Simulation summary

theta-Al2O3, v(O)–v(O) complex, charge -1, spin 1/2, on the O site with 3 Al at a mean 1.83 Å and the O site with 3 Al at a mean 1.79 Å, about C1 symmetry, nucleus: O with 3 Al at 1.79 to 1.87 Å, 4.2 Å from the atom with the most spin; PBEsol on HSE06 geometries; isotropic part of the ¹⁷O hyperfine tensor -41.4 MHz; anisotropic part b of the ¹⁷O hyperfine interaction (A∥ = a_iso + 2b) -2.23 MHz; nuclear quadrupole coupling constant of ¹⁷O 2.37 MHz; ∫(ρ↑ − ρ↓) dV over the atom's Voronoi cell 0.021 electrons
o-HfO2 (Pca21), C(O)–F(O) complex, charge 0, spin 1/2, on the O site with 3 Hf at a mean 2.10 Å and the O site with 4 Hf at a mean 2.18 Å, about C1 symmetry, nucleus: F with 3 Hf at 2.19 to 2.29 Å and 1 O at 2.44 Å, part of the defect, 2.79 Å from the atom with the most spin; r2SCAN on HSE06 geometries (remark: this charge is never the stable one; the electron may be partly the host's own; in a test radical the isotropic part was over 25% off the all-electron value); Fermi contact hyperfine constant for ¹⁹F -6.78 MHz; axial component b of the fluorine-19 hyperfine interaction (A∥ = a_iso + 2b) 3.15 MHz
aq. HO2⁻ oxidation of Si(OH)3-Si(SiH3)3 (Si-Si bond, Si cluster model), 3 additional explicit water molecules, 1 M etchant, stepwise oxidation; PBE0-D3(BJ)/SMD//B3LYP-D4 (remark: this method missed its lab check); largest free energy barrier at 25 °C measured from the reactants or any preceding minimum 49.6 kJ mol⁻¹; log₁₀(k_TST/s⁻¹) per bond (25 °C, [etchant] = 1 M) 4.1
gaseous ZnMe(NMe2), name: (dimethylamido)(methyl)zinc; binary-encounter-Bethe (BEB) theory on G0W0 levels//ωB97X-D3(BJ) (remark: not checked against measurements); 50 eV total electron ionisation (EI) cross-section 13.8 Å²; 70 eV total electron ionisation (EI) cross-section 14.8 Å²; 100 eV total electron ionisation (EI) cross-section 14.6 Å²; 200 eV total electron ionisation (EI) cross-section 12.1 Å²; 500 eV total electron ionisation (EI) cross-section 7.56 Å²; 1000 eV total electron ionisation (EI) cross-section 4.74 Å²
F diffusion along the Σ11 (332)[1-10] symmetric tilt grain boundary in bcc W; PBEsol (remark: the same calculation in r2SCAN missed its lab check); barrier to interstitial diffusion of F along [1-10] 2.56 eV; barrier to interstitial diffusion of F along [11-3] 0.96 eV
second transition state in the aqueous cleavage of the Si-O bond of Si(OSiH3)(CH3)2-OSiH3 (a cluster model of a low-k organosilicate) by F⁻ with NH4⁺, 3 further explicit waters, etchant at 1 mol/L, its parts already together, associative path; at this point: Si-O breaks; B3LYP-D4/C-PCM; Si–O distance to the leaving group 2.398 Å; magnitude of the imaginary vibrational frequency 120 cm^-1
Si3H8(ads) → SiH3SiH2(ads) + SiH3(ads) on CoSi2(111) (Si termination, Co precoverage 5.4 nm⁻²), supercell area of 1.12 nm²; r2SCAN+rVV10//rev-vdW-DF2 (remark: the same calculation in rev-vdW-DF2 missed its lab check on clean surfaces' barriers; may include the slab's own magnetism; the program warned about an electronic state; the path may rise further; only an estimate, as no saddle converged); reverse activation energy relative to the separately adsorbed products 3.05 eV
CH2CH2I(ads) on F-precovered Mo(110) with an F areal density of 10.7 × 10^14 cm⁻², supercell area of 1.12 nm²; RPBE//rev-vdW-DF2 (remark: the same calculation in rev-vdW-DF2 missed its lab check on clean surfaces; the layer rearranges into a higher form than its reference, and a lower one may exist; an adsorbed state may be short-lived; the layer has a lower arrangement that the search missed); formation energy w.r.t. CH4(g) + HI(g) + H2(g) 2.16 eV
amorphous oxide with a metal composition of In:Ga:Zn = 4:1:1, O atom (neighbours Ga at 1.90 Å (which has 3 O), In at 2.12 Å (5 O), In at 2.47 Å (6 O); 3.36 Å from the defect) at an O vacancy holding one H (charge 0; as H on metal; the missing O was bonded to 3 In; nearest metals In at 1.9 Å, In at 2.3 Å, In at 2.8 Å, In at 3.1 Å and Ga at 3.1 Å); HSE06 on r2SCAN geometries (remark: not checked against measurements; a learned potential made the glass; the structure isn't a minimum in HSE06; this form is never the stable one in HSE06); oxygen-17 isotropic hyperfine coupling (HFC) -67.0 MHz; smallest-magnitude principal component of the oxygen-17 hyperfine interaction -49.0 MHz; intermediate-magnitude principal component of the oxygen-17 hyperfine interaction -49.0 MHz; principal ¹⁷O hyperfine coupling constant of largest magnitude -104 MHz
wurtzite AlN (P63mc), Li on Al's site, charge 0, spin 1, about Cs symmetry, nucleus: Al with 4 N at 1.87 to 1.89 Å, 1.89 Å from the atom with the most spin; HSE06 (remark: the isotropic part lacks core polarization); isotropic component of the aluminum-27 hyperfine interaction -13.2 MHz; axial part b of the aluminum-27 hyperfine interaction (A∥ = A_iso + 2b) 0.54 MHz
diamond(100)-(2×1), with one H on each dimer atom, after adsorbing 7.9 O per nm², reaction H2O(g) → O(surface) + H2(g), 1.01 nm² supercell; rev-vdW-DF2//r2SCAN+rVV10 (remark: r2SCAN+rVV10 missed its lab check on metals); avg. reaction energy, zero to current coverage 0.57 eV
Mo3Si (Pm-3n), Cd migration by the vacancy mechanism, on Mo's site, paired with a vacancy of Mo; optB86b-vdW on r2SCAN geometries (remark: the same calculation in r2SCAN missed its lab check; an upper bound); extrinsic diffusion activation energy (fixed vacancy concentration) 1.79 eV
the gas-phase silylation Ir(acac)(CO)2 + Si2Cl6 → Ir(SiCl3)(CO)2 + SiCl3OC(CH3)(CHC(CH3)(O)), acac: acetylacetonate; ωB97X-D3(BJ); newly formed Ir–Si bond distance in product 1 2.30 Å; Mayer's bond order for the new iridium-silicon bond in the first-listed product 0.90; q_Hirshfeld(Ir) in product 1 -0.09 e
TiSi (Pnma), He trapped at a vacancy of Ti, He next to 7 Si and 6 Ti, including the vacancy's formation, He taken from He gas, removed Ti referred to the pure element; r²SCAN (remark: not checked against measurements); solution energy E_sol excluding zero-point energy 4.47 eV; zero-point-corrected energy of solution ΔE_sol 4.57 eV
amorphous In-Ga oxide (In:Ga = 1:1), O atom (bonded to 2 In and 1 Ga; 3.48 Å from the defect) at an O vacancy with one H 2.6 Å away (charge -1; as H on metal; the missing O was bonded to 2 In and 1 Ga; the metals nearest to the vacant site are Ga at 1.6 Å, In at 1.9 Å, In at 2.0 Å, Ga at 3.6 Å and In at 3.7 Å); r²SCAN (remark: not checked against measurements; a learned potential made the glass; metals trap two of the electrons, and in HSE06 such forms are almost never as stable as charge +1; without the cell's charged background, about 0.2 eV higher per unit of positive charge; with the core hole its sign may differ); initial-state O 1s core-level binding energy shift relative to the O average in the defect-free film -0.20 eV; initial-state O 1s core-level binding energy shift relative to the same atom in the defect-free structure -0.09 eV
single platinum atom on the (110) face of copper; transition-state theory on r2SCAN+rVV10 (remark: this method missed its lab check on barriers); rate constant k_hop(25 °C) per path, easiest direction 4900 s⁻¹; rate constant k_hop(100 °C) per path, easiest direction 260000 s⁻¹; rate constant k_hop(250 °C) per path, easiest direction 2.4e+07 s⁻¹; rate constant k_hop(400 °C) per path, easiest direction 2.9e+08 s⁻¹